Calculated properties

With r2SCAN+rVV10, we obtain for NiScAlS4 [P4_122, #91] a formation enthalpy of -1.36 eV/atom.

Calculations on NaCrP2S6 [Fdd2, #43] with DFT-r2SCAN yield a formation enthalpy of -0.72 eV/atom.

Calculations on Sr3AuPO2 [Cmme, #67] with DFT-r2SCAN yield a formation enthalpy of -1.93 eV/atom.

With DFT-r2SCAN, we obtain for CoZn [P4/mmm, #123] a formation enthalpy of 0.01 eV/atom.

With r2SCAN+rVV10, we obtain for NaBiO2 [R-3m, #166] a formation enthalpy of -1.42 eV/atom.

Calculations on Mn4IrPd3 [I4mm, #107] with DFT-r2SCAN yield a formation enthalpy of -0.36 eV/atom.

With DFT-r2SCAN, we obtain for α-ZrPt a formation enthalpy of -1.21 eV/atom. Experiment gives it a formation enthalpy of -190 kJ/mol, or -0.99 eV/atom.

With DFT-r2SCAN, we obtain for HfV2 [I4_1/amd, #141] (ISPIN = 1) a formation enthalpy of 0.06 eV/atom.

With DFT-r2SCAN, we obtain for TiMn4Al3 [R-3m] a formation enthalpy of -0.32 eV/atom.

Calculations on CaRu2Se5 [Pca2_1, #29] with DFT-r2SCAN yield a formation enthalpy of -0.91 eV/atom.

Calculations on Sc3MoN5 [C2/m, #12] with DFT-r2SCAN yield a formation enthalpy of -1.52 eV/atom.

With r2SCAN+rVV10, we obtain for silver arsenate [P-43n, #218] (ISPIN = 1) a formation enthalpy of -0.77 eV/atom. Experimentally, Ag3AsO4 (P-43n) has a formation enthalpy of -634.3 kJ/mol (298 K).